{"formula": "diamond cubic Si", "sg": "Fd-3m", "case": "Pt on Si's site next to interstitial O, in its lowest form at each charge", "xc": "HSE06", "Ω_rel at q = 0 [Å^3]": 9.6, "lower bound over defect orientations of the formation energy change per unit tensile biaxial strain in the (001) plane, defect charge 0 [meV/%]": -143, "maximum dE_f/dε over defect orientations for biaxial tensile strain in the (001) plane, charge state 0 [meV/%]": 63, "rate of change of the formation energy with uniaxial-stress tensile strain along [110], q = 0, lowest value over orientations [meV/%]": -146, "rate of change of the formation energy with uniaxial-stress tensile strain along [110], q = 0, highest value over orientations [meV/%]": 85}
{"formula": "a Si dangling bond (backed by three O) near the interface of SiO2 on Si0.5Ge0.5(001) strained to Si", "case": "3.6 Å into the amorphous SiO2 from interface 2, total charge 0, reaction: Si-H + NH3 → Si-NH2 + H2", "xc": "r²SCAN + harmonic transition-state theory", "remark": "one path at one site in one model; the products have a lower arrangement; only H's modes are counted; no tunnelling; not checked against measurements", "kinetic isotope effect on the reverse rate constant, kH/kD, at 125 °C": 1.8, "kinetic isotope effect on the reverse rate constant, kH/kD, at 400 °C": 1.9}
{"formula": "SiH₃SiH₂ on CoSi(100) (Co/Si termination) precovered by N,N′-dimethylacetamidinate at 3.2 per nm²", "case": "1.56 nm² cell, Me-amd: N,N'-dimethylacetamidinate", "xc": "r²SCAN+rVV10//rev-vdW-DF2", "remark": "the same calculation in rev-vdW-DF2 missed its lab check on clean surfaces; the layer has a lower arrangement that the search missed; the slab's lower magnetic state isn't used; the clean surface's cell may differ in width", "adsorption energy penalty vs. the clean surface (positive = weaker binding) [eV]": 2.00}
{"formula": "isolated Sn adatom at a close-packed step edge of V(110)", "xc": "PBEsol", "remark": "the same calculation in r2SCAN+rVV10 missed its lab check on metal adatoms", "adatom adsorption energy at the lower step edge, referenced to the isolated atom (negative if bound) [eV]": -5.317}
{"formula": "gas-phase abstraction by CH₃ from Nb(N(CH₃)₂)5, giving Nb(CH₃NCH₂)(N(CH₃)₂)4 + CH₄", "xc": "ωB97X-D3(BJ)", "Hirshfeld charge of Nb in the first product [e]": 0.71, "C-H distance (new bond, second product) [Å]": 1.10, "C-H Mayer BO (bond formed, product 2)": 1.00, "q(C) (Hirshfeld, second product) [e]": -0.17}
{"formula": "amorphous InGaZnO4 with 6.9 OH per nm²", "case": "N atom (in C6H19N3OTa; bonded to 2 C and Ta; one of 2 alike) of the adsorbed product of the step O-Ta(NMe2)4* + H2O → O-Ta(NMe2)3(OH)* + HNMe2 (earlier: Ta(NMe2)5 binds at O-H and loses NMe2 as HNMe2), coverage 0.86 per nm²", "xc": "r²SCAN ΔSCF on r²SCAN+rVV10 geometries", "remark": "not checked against measurements; one small patch, and a learned potential made the glass; the surface is metastable, as it has a lower form; the product may have lower forms", "N 1s binding energy shift with respect to N bonded to 2 C and Ta in gaseous pentakis(dimethylamido)tantalum, average of 5 such atoms [eV]": -0.19, "initial-state effect on the N 1s CLBE shift, referenced to N bonded to 2 C and Ta in Ta(NMe2)5 vapor, mean over 5 such atoms [eV]": 0.57, "final-state component of the N 1s XPS shift relative to N with 2 C and Ta neighbors in gaseous pentakis(dimethylamido)tantalum, a mean over 5 such atoms [eV]": -0.76}
{"formula": "a single Ge adatom on Cu(111)", "xc": "r²SCAN+rVV10", "remark": "not checked against measurements", "adatom adsorption energy E_ads (gas-phase atom as zero, negative if bound) [eV]": -3.788}
{"formula": "perovskite BaTiO3 with 6 Nd for Ba and 6 Al for Ti in 8 formula units", "case": "one quasi-random cell, stress-free", "xc": "r²SCAN+rVV10", "remark": "not checked against measurements", "excess energy over a mechanical mixture of 0.25 perovskite BaTiO₃ and 0.75 perovskite NdAlO₃ [meV per formula unit]": 173.1}
{"formula": "α-Al₂O₃", "case": "defect pair of a C dopant on an O site and a Hf dopant on an Al site, 0 charge state, S = 1/2, symmetry close to C1", "xc": "DD-PBE0 on HSE06 geometries", "total spin population on the Al atoms [electrons]": 0.03, "total spin population on the C atoms [electrons]": 0.75, "total spin population on the Hf atoms [electrons]": 0.07, "total spin population on the O atoms [electrons]": 0.16}
{"formula": "α-cristobalite SiO2(101) with 4.9 NH2 per nm²", "case": "surface N atom (bonded to 2 H and Si, and to Hf of the adsorbate; level with the adsorbate-free surface's top heavy atom) beside intact adsorbed HfCl4, coverage 0.61 per nm²", "xc": "r²SCAN on r²SCAN+rVV10 geometries", "remark": "one of several forms of this termination; the surface is metastable, as it has a lower form", "Bader charge on N in the ground state [e]": -1.67, "final-state partial charge on N from Bader analysis, including the charge of the core hole [e]": -1.50}
{"formula": "O vacancy close to the SiO₂/Si₀.₂₅Ge₀.₇₅(001) interface, with unstrained Si₀.₂₅Ge₀.₇₅", "case": "4.4 Å deep in amorphous SiO₂ from interface 2, site coordinated to 2 Si, EF = 0 measured from the Si₀.₂₅Ge₀.₇₅ VBM, molecular O₂ reference", "xc": "r2SCAN", "remark": "one site in one model; not checked against measurements", "formation energy of the 0 charge state [eV]": 5.41}
{"formula": "gas-phase ion-pair formation e⁻ + Cr(CO)5(SMe2) → Cr(CO)5⁻ + Me2S⁺ + e⁻", "xc": "PBE0-D3(BJ)//ωB97X-D3(BJ)", "remark": "not checked against measurements", "thermodynamic threshold energy at 0 K [eV]": 7.69}
{"formula": "gas-phase reaction of (1,3-butadiene)(cyclopentadienyl)rhodium with CH₃OH to form Rh(CH₂CHCHCH₂)(CH₃O) and cyclopentadiene", "xc": "PW6B95-D3(BJ)//ωB97X-D3(BJ)", "remark": "the same calculation in ωB97M-V missed its lab check on activation energies; the saddle lies below the separated products", "enthalpy of activation at 298 K (singlet pathway, from separated reactants) [kJ/mol]": 139.5}
{"formula": "Al₂O₃ (amorphous) on Ga₂O₃(2̄01) (β phase)", "case": "O atom (bonded to 3 Al at 1.76 to 2.04 Å; 1.7 Å from the defect's centre; 3.5 Å into the amorphous Al2O3 from the interface) at an O vacancy (charge +2; 1.9 Å into the amorphous Al2O3 from the interface) in a stack", "xc": "HSE06 ΔSCF", "remark": "atoms' shifts narrowly missed their lab check; one small model of the interface; the glass has partly ordered; includes this model's interface dipole", "core-level O 1s binding-energy shift relative to the mean line inside the β-Ga₂O₃ without the defect [eV]": 1.03}
{"formula": "regular Si–O bond near the m-HfO₂(001)/a-SiO₂ interface", "case": "0.6 Å into the amorphous SiO2 from interface 1, total charge 0, reaction: Si-O + HF → Si-F + H-O", "xc": "r²SCAN+rVV10 + transition-state theory with a kT/h prefactor", "remark": "one path at one site in one model; the bonds that change differ from those named; an end point may not be fully relaxed; not checked against measurements", "log10 of the forward rate constant (s⁻¹) from the ZPE-corrected barrier at 125 °C": -6.9, "log10 of the forward rate constant (s⁻¹) from the ZPE-corrected barrier at 400 °C": 1.4}
{"formula": "elementary step CH₃CHCHC* + * → CH₃CCHC* + H* on Ir(100)", "xc": "optB88-vdW//rev-vdW-DF2", "remark": "not checked against measurements", "reaction energy for separately adsorbed reactants and products [eV]": -0.14}